Relaxed structures from a DFT study of interstitial He at the Si core of the Lomer edge dislocation in SiC (F-43m)

They can include metastable forms and reference structures, such as a clean host or a free molecule. Learned potentials proposed many of the starting structures, and made any amorphous part.

The defect in the dipole's cell (C280HeSi280, charge +2), relaxed in r2SCAN:
561
Lattice="15.3561 -15.482 -1.5404 15.3562 15.482 1.5401 0 0 12.3218" pbc="T T T"
Si 15.318 -13.821 0.002
C 13.916 -12.655 0.001
C 16.968 -12.727 0.001
Si 15.751 -9.399 0
Si 18.83 -9.44 0
Si 12.741 -9.324 0.001
Si 9.73 -9.211 0.001
C 14.278 -8.268 0
C 17.314 -8.304 0
C 20.431 -8.348 0.001
C 8.188 -8.197 0
C 11.272 -8.211 0
Si 6.646 -5.166 0.001
Si 9.728 -5.167 0
Si 12.739 -5.079 -0.001
Si 15.733 -4.991 -0.001
Si 18.821 -4.948 -0.001
Si 21.967 -4.878 0
Si 25.122 -4.879 0.001
C 8.188 -4.182 0
C 5.173 -4.064 0.001
C 11.202 -4.063 0
C 14.165 -3.906 -0.001
C 17.214 -3.858 -0.001
C 20.338 -3.788 -0.001
C 26.749 -3.789 0.001
C 23.544 -3.691 0
Si 7.02 -1.092 0.001
Si 9.353 -1.092 0
Si 4.183 -0.68 0.001
Si 12.189 -0.679 0
Si 1.131 -0.583 0.002
Si 15.242 -0.582 -0.001
Si 18.351 -0.517 -0.001
Si 28.737 -0.517 0.002
Si 21.548 -0.368 -0.001
Si 25.541 -0.368 0.002
C 15.069 -14.906 1.542
Si 14.077 -11.568 1.542
Si 17.127 -11.632 1.541
C 18.761 -10.56 1.541
C 15.666 -10.492 1.54
C 12.678 -10.379 1.54
Si 8.187 -7.186 1.541
Si 11.275 -7.191 1.541
Si 14.291 -7.201 1.54
Si 17.327 -7.193 1.54
Si 20.435 -7.2 1.541
Si 23.544 -7.203 1.541
C 6.639 -6.179 1.542
C 9.736 -6.18 1.541
C 12.781 -6.122 1.54
C 15.788 -6.083 1.54
C 18.866 -6.072 1.54
C 21.988 -6.032 1.541
Si 8.187 -3.188 1.547
Si 5.241 -3.029 1.546
Si 11.132 -3.029 1.544
Si 14.039 -2.824 1.54
Si 17.094 -2.759 1.539
Si 20.255 -2.667 1.539
Si 26.834 -2.667 1.542
Si 23.545 -2.538 1.541
C 3.93 -1.76 1.543
C 12.444 -1.758 1.541
C 15.462 -1.667 1.539
C 18.557 -1.61 1.539
C 28.531 -1.611 1.542
C 21.77 -1.479 1.54
C 25.318 -1.479 1.541
Si 3.051 1.6 1.542
Si 13.322 1.601 1.54
Si 16.413 1.661 1.539
Si 19.436 1.754 1.539
Si 27.652 1.754 1.542
Si 22.256 2.079 1.539
Si 24.834 2.079 1.542
C 4.774 2.657 1.541
C 11.601 2.657 1.541
C 14.764 2.755 1.54
C 17.817 2.826 1.54
C 20.704 3.043 1.54
C 26.385 3.043 1.541
C 23.544 3.319 1.54
Si 6.621 5.955 1.542
Si 9.755 5.955 1.542
Si 12.901 6.042 1.541
Si 15.98 6.083 1.541
Si 18.991 6.159 1.54
Si 22.001 6.272 1.54
C 8.188 7.116 1.541
C 11.301 7.134 1.542
C 14.417 7.177 1.541
C 17.454 7.213 1.541
C 20.46 7.272 1.541
Si 18.992 10.403 1.542
Si 12.911 10.534 1.542
Si 15.998 10.49 1.542
C 14.518 11.623 1.542
C 17.566 11.575 1.542
C 6.764 -2.068 1.552
C 9.61 -2.067 1.55
Si 6.224 1.443 1.552
Si 10.149 1.444 1.551
C 8.188 2.463 1.567
Si 15.319 -13.821 3.082
C 13.917 -12.655 3.081
C 16.971 -12.727 3.081
Si 15.752 -9.399 3.081
Si 18.83 -9.44 3.081
Si 12.741 -9.324 3.081
Si 9.73 -9.211 3.081
C 14.278 -8.268 3.08
C 17.314 -8.304 3.08
C 20.431 -8.348 3.082
C 8.188 -8.198 3.081
C 11.272 -8.211 3.081
Si 6.646 -5.168 3.084
Si 9.728 -5.168 3.084
Si 12.739 -5.079 3.082
Si 15.733 -4.991 3.08
Si 18.821 -4.947 3.08
Si 21.967 -4.878 3.081
Si 25.122 -4.878 3.081
C 8.188 -4.186 3.086
C 5.173 -4.066 3.086
C 11.202 -4.065 3.083
C 14.164 -3.906 3.08
C 17.213 -3.858 3.079
C 20.338 -3.788 3.08
C 26.749 -3.789 3.082
C 23.544 -3.69 3.081
Si 7.033 -1.046 3.081
Si 9.34 -1.045 3.08
Si 4.179 -0.679 3.084
Si 12.193 -0.678 3.082
Si 1.13 -0.583 3.083
Si 15.243 -0.582 3.08
Si 18.351 -0.517 3.079
Si 28.736 -0.517 3.082
Si 21.548 -0.368 3.08
Si 25.541 -0.368 3.082
C 5.9 0.376 3.085
C 10.475 0.377 3.084
C 2.802 0.516 3.082
C 13.573 0.517 3.08
C 16.662 0.577 3.08
C 19.76 0.672 3.08
C 27.328 0.672 3.082
C 22.728 1.066 3.08
C 24.36 1.066 3.082
Si 8.188 3.605 3.093
Si 4.91 3.767 3.083
Si 11.465 3.767 3.083
Si 14.604 3.85 3.081
Si 17.654 3.915 3.08
Si 20.608 4.094 3.08
Si 26.481 4.094 3.082
Si 23.544 4.283 3.081
C 6.593 4.795 3.085
C 9.782 4.795 3.086
C 12.971 4.922 3.081
C 16.066 4.989 3.081
C 19.055 5.103 3.081
C 22.014 5.266 3.08
C 25.075 5.266 3.081
Si 11.297 8.282 3.082
Si 14.404 8.289 3.082
Si 17.44 8.282 3.082
Si 20.455 8.292 3.081
C 9.744 9.45 3.082
C 12.865 9.409 3.082
C 15.943 9.398 3.082
C 18.95 9.36 3.082
Si 14.637 12.722 3.082
Si 17.69 12.657 3.082
C 16.269 13.814 3.082
C 15.07 -14.906 4.622
Si 14.078 -11.568 4.622
Si 17.128 -11.632 4.621
C 18.762 -10.56 4.621
C 15.666 -10.493 4.621
C 12.678 -10.379 4.621
Si 8.187 -7.187 4.622
Si 11.276 -7.192 4.622
Si 14.291 -7.201 4.621
Si 17.327 -7.193 4.62
Si 20.435 -7.199 4.621
Si 23.544 -7.203 4.621
C 6.639 -6.182 4.623
C 9.736 -6.182 4.622
C 12.781 -6.123 4.621
C 15.788 -6.083 4.62
C 18.866 -6.072 4.62
C 21.988 -6.031 4.621
Si 8.187 -3.179 4.623
Si 5.248 -3.021 4.623
Si 11.125 -3.021 4.621
Si 14.038 -2.823 4.62
Si 17.094 -2.759 4.62
Si 20.255 -2.667 4.62
Si 26.834 -2.667 4.622
Si 23.545 -2.538 4.621
C 6.77 -2.052 4.622
C 9.604 -2.051 4.621
C 3.93 -1.759 4.623
C 12.444 -1.757 4.621
C 15.462 -1.667 4.62
C 18.557 -1.61 4.62
C 28.531 -1.611 4.622
C 21.77 -1.479 4.62
C 25.318 -1.479 4.622
Si 6.242 1.441 4.623
Si 10.131 1.442 4.622
Si 3.055 1.6 4.622
Si 13.319 1.601 4.621
Si 16.412 1.661 4.62
Si 19.436 1.754 4.62
Si 27.652 1.754 4.622
Si 22.256 2.079 4.62
Si 24.834 2.079 4.622
C 8.188 2.417 4.623
C 4.783 2.656 4.622
C 11.592 2.656 4.621
C 14.761 2.755 4.621
C 17.816 2.826 4.62
C 20.704 3.043 4.62
C 26.385 3.043 4.621
C 23.544 3.319 4.621
Si 6.621 5.954 4.623
Si 9.755 5.955 4.623
Si 12.901 6.042 4.622
Si 15.98 6.083 4.621
Si 18.99 6.158 4.62
Si 22.001 6.271 4.621
C 8.188 7.116 4.622
C 11.301 7.134 4.623
C 14.417 7.177 4.622
C 17.453 7.213 4.622
C 20.46 7.271 4.621
Si 18.991 10.403 4.624
Si 12.911 10.534 4.622
Si 15.998 10.491 4.622
C 14.518 11.623 4.623
C 17.566 11.575 4.623
Si 15.319 -13.821 6.163
C 13.917 -12.655 6.162
C 16.971 -12.727 6.162
Si 15.752 -9.4 6.161
Si 18.83 -9.44 6.161
Si 12.742 -9.325 6.162
Si 9.73 -9.212 6.162
C 14.279 -8.269 6.16
C 17.314 -8.305 6.161
C 20.431 -8.348 6.16
C 8.188 -8.2 6.161
C 11.273 -8.213 6.161
Si 6.647 -5.166 6.161
Si 9.727 -5.166 6.161
Si 12.737 -5.077 6.16
Si 15.732 -4.991 6.16
Si 18.821 -4.947 6.16
Si 21.967 -4.878 6.161
Si 25.122 -4.878 6.162
C 8.187 -4.182 6.161
C 5.176 -4.062 6.162
C 11.199 -4.061 6.16
C 14.164 -3.906 6.16
C 17.213 -3.858 6.16
C 20.338 -3.788 6.16
C 26.75 -3.789 6.162
C 23.544 -3.69 6.161
Si 7.035 -1.043 6.162
Si 9.338 -1.042 6.161
Si 4.182 -0.676 6.162
Si 12.191 -0.675 6.16
Si 1.131 -0.582 6.163
Si 15.243 -0.581 6.16
Si 18.351 -0.517 6.16
Si 28.737 -0.517 6.163
Si 21.548 -0.368 6.16
Si 25.541 -0.368 6.162
C 5.904 0.379 6.162
C 10.47 0.38 6.161
C 2.803 0.517 6.162
C 13.572 0.517 6.16
C 16.661 0.577 6.16
C 19.76 0.672 6.16
C 27.328 0.672 6.162
C 22.728 1.066 6.16
C 24.361 1.066 6.162
Si 8.188 3.586 6.162
Si 4.912 3.765 6.162
Si 11.463 3.765 6.161
Si 14.603 3.85 6.161
Si 17.653 3.914 6.16
Si 20.608 4.094 6.16
Si 26.481 4.094 6.162
Si 23.544 4.283 6.161
C 6.597 4.788 6.162
C 9.779 4.788 6.161
C 12.97 4.921 6.161
C 16.066 4.989 6.162
C 19.054 5.103 6.161
C 22.013 5.266 6.161
C 25.075 5.266 6.161
Si 11.297 8.283 6.162
Si 14.404 8.289 6.162
Si 17.44 8.281 6.162
Si 20.455 8.291 6.162
C 12.866 9.41 6.162
C 15.943 9.398 6.163
C 18.95 9.359 6.163
C 9.744 9.45 6.162
Si 14.637 12.723 6.163
Si 17.691 12.658 6.163
C 16.269 13.814 6.163
C 15.069 -14.906 7.703
Si 14.078 -11.568 7.703
Si 17.127 -11.632 7.702
C 18.761 -10.56 7.701
C 15.666 -10.492 7.701
C 12.678 -10.379 7.702
Si 8.187 -7.187 7.701
Si 11.276 -7.192 7.701
Si 14.291 -7.201 7.7
Si 17.327 -7.193 7.701
Si 20.435 -7.2 7.7
Si 23.544 -7.203 7.701
C 6.639 -6.182 7.7
C 9.736 -6.182 7.7
C 12.781 -6.123 7.699
C 15.788 -6.083 7.7
C 18.866 -6.072 7.7
C 21.988 -6.032 7.701
Si 8.187 -3.179 7.7
Si 5.248 -3.021 7.702
Si 11.125 -3.021 7.7
Si 14.038 -2.823 7.7
Si 17.094 -2.759 7.7
Si 20.255 -2.667 7.7
Si 26.834 -2.667 7.703
Si 23.545 -2.538 7.702
C 6.77 -2.052 7.702
C 9.604 -2.051 7.7
C 3.93 -1.759 7.702
C 12.444 -1.757 7.7
C 15.462 -1.667 7.7
C 18.557 -1.61 7.7
C 28.531 -1.611 7.703
C 21.77 -1.479 7.701
C 25.318 -1.479 7.702
Si 6.243 1.441 7.7
Si 10.131 1.442 7.7
Si 3.055 1.6 7.702
Si 13.319 1.601 7.7
Si 16.412 1.661 7.7
Si 19.436 1.754 7.7
Si 27.652 1.754 7.703
Si 22.256 2.079 7.7
Si 24.834 2.079 7.703
C 8.188 2.417 7.7
C 4.783 2.656 7.702
C 11.592 2.656 7.701
C 14.761 2.755 7.701
C 17.816 2.826 7.701
C 20.704 3.043 7.701
C 26.385 3.043 7.702
C 23.544 3.319 7.701
Si 6.621 5.954 7.699
Si 9.755 5.955 7.7
Si 12.901 6.042 7.701
Si 15.98 6.082 7.702
Si 18.99 6.158 7.701
Si 22.001 6.27 7.701
C 8.188 7.116 7.701
C 11.301 7.134 7.701
C 14.417 7.176 7.702
C 17.453 7.212 7.702
C 20.459 7.27 7.702
Si 18.993 10.406 7.702
Si 12.911 10.534 7.703
Si 15.998 10.491 7.703
C 14.518 11.623 7.703
C 17.567 11.575 7.703
Si 15.318 -13.821 9.243
C 13.916 -12.656 9.242
C 16.968 -12.727 9.242
Si 15.751 -9.399 9.241
Si 18.83 -9.44 9.241
Si 12.741 -9.324 9.242
Si 9.73 -9.211 9.242
C 14.278 -8.268 9.241
C 17.314 -8.305 9.241
C 20.431 -8.348 9.241
C 8.188 -8.198 9.242
C 11.272 -8.211 9.241
Si 6.646 -5.168 9.239
Si 9.728 -5.168 9.239
Si 12.739 -5.079 9.239
Si 15.733 -4.991 9.24
Si 18.821 -4.948 9.241
Si 21.967 -4.878 9.241
Si 25.122 -4.879 9.242
C 8.187 -4.186 9.237
C 5.173 -4.066 9.239
C 11.202 -4.065 9.237
C 14.165 -3.906 9.24
C 17.214 -3.858 9.24
C 20.338 -3.788 9.241
C 26.749 -3.789 9.243
C 23.544 -3.691 9.242
Si 7.033 -1.046 9.242
Si 9.34 -1.045 9.241
Si 4.179 -0.679 9.241
Si 12.193 -0.678 9.239
Si 1.13 -0.583 9.243
Si 15.243 -0.582 9.24
Si 18.351 -0.517 9.24
Si 28.736 -0.517 9.243
Si 21.548 -0.368 9.24
Si 25.541 -0.368 9.243
C 5.9 0.376 9.239
C 10.475 0.376 9.238
C 2.802 0.517 9.243
C 13.573 0.517 9.241
C 16.662 0.577 9.241
C 19.76 0.672 9.241
C 27.328 0.672 9.243
C 22.728 1.066 9.241
C 24.36 1.066 9.242
Si 8.188 3.605 9.23
Si 4.91 3.767 9.24
Si 11.465 3.767 9.24
Si 14.603 3.85 9.241
Si 17.654 3.914 9.241
Si 20.608 4.094 9.241
Si 26.481 4.094 9.243
Si 23.544 4.282 9.242
C 6.593 4.795 9.238
C 9.782 4.795 9.237
C 12.971 4.922 9.242
C 16.066 4.989 9.242
C 19.055 5.103 9.242
C 22.013 5.266 9.242
C 25.075 5.266 9.242
Si 11.297 8.282 9.242
Si 14.404 8.289 9.242
Si 17.44 8.281 9.242
Si 20.455 8.291 9.241
C 9.744 9.45 9.242
C 12.865 9.409 9.242
C 15.943 9.398 9.243
C 18.95 9.359 9.242
Si 14.637 12.723 9.243
Si 17.691 12.658 9.242
C 16.269 13.814 9.243
C 15.07 -14.906 10.783
Si 14.077 -11.568 10.783
Si 17.127 -11.632 10.782
C 18.76 -10.56 10.782
C 15.665 -10.492 10.782
C 12.677 -10.379 10.782
Si 8.187 -7.186 10.782
Si 11.275 -7.191 10.782
Si 14.291 -7.201 10.781
Si 17.327 -7.193 10.781
Si 20.435 -7.2 10.781
Si 23.544 -7.204 10.782
C 6.639 -6.179 10.782
C 9.736 -6.179 10.781
C 12.781 -6.122 10.78
C 15.788 -6.083 10.781
C 18.866 -6.072 10.781
C 21.988 -6.032 10.782
Si 8.187 -3.188 10.775
Si 5.241 -3.029 10.779
Si 11.133 -3.029 10.777
Si 14.039 -2.824 10.78
Si 17.094 -2.759 10.78
Si 20.255 -2.667 10.781
Si 26.834 -2.668 10.783
Si 23.545 -2.539 10.782
C 6.765 -2.067 10.772
C 9.61 -2.067 10.771
C 3.93 -1.759 10.782
C 12.444 -1.758 10.78
C 15.462 -1.667 10.781
C 18.557 -1.61 10.78
C 28.531 -1.611 10.783
C 21.77 -1.479 10.781
C 25.318 -1.479 10.783
Si 6.224 1.443 10.772
Si 10.149 1.444 10.771
Si 3.051 1.6 10.783
Si 13.322 1.601 10.781
Si 16.413 1.661 10.78
Si 19.436 1.754 10.78
Si 27.652 1.754 10.783
Si 22.256 2.079 10.781
Si 24.834 2.079 10.783
C 8.188 2.463 10.756
C 4.774 2.657 10.782
C 11.601 2.657 10.781
C 14.764 2.755 10.782
C 17.817 2.826 10.782
C 20.704 3.043 10.782
C 26.385 3.043 10.782
C 23.544 3.319 10.782
Si 6.621 5.955 10.78
Si 9.755 5.955 10.78
Si 12.901 6.042 10.782
Si 15.98 6.083 10.782
Si 18.99 6.158 10.781
Si 22.001 6.271 10.782
C 8.188 7.116 10.782
C 11.301 7.134 10.782
C 14.417 7.177 10.783
C 17.453 7.213 10.783
C 20.46 7.271 10.782
Si 18.991 10.403 10.781
Si 12.911 10.534 10.783
Si 15.998 10.491 10.783
C 14.518 11.623 10.783
C 17.566 11.575 10.783
C 5.915 0.366 12.323
C 10.459 0.367 12.322
C 2.804 0.516 12.323
C 13.57 0.517 12.321
C 16.661 0.577 12.321
C 19.76 0.672 12.321
C 27.328 0.672 12.323
He 8.187 0.969 12.323
C 22.728 1.066 12.321
C 24.36 1.066 12.323
Si 8.188 3.61 12.322
Si 4.909 3.766 12.323
Si 11.466 3.766 12.322
Si 14.604 3.85 12.322
Si 17.654 3.915 12.321
Si 20.608 4.094 12.321
Si 26.48 4.094 12.323
Si 23.544 4.283 12.322
C 6.593 4.795 12.322
C 9.783 4.795 12.322
C 12.971 4.922 12.322
C 16.067 4.989 12.322
C 19.055 5.103 12.322
C 22.014 5.266 12.322
C 25.075 5.266 12.322
Si 11.297 8.282 12.323
Si 14.404 8.289 12.323
Si 17.44 8.282 12.323
Si 20.455 8.292 12.322
C 9.744 9.449 12.323
C 12.865 9.409 12.323
C 15.943 9.398 12.323
C 18.95 9.36 12.323
Si 14.637 12.722 12.324
Si 17.69 12.657 12.323
C 16.269 13.814 12.324
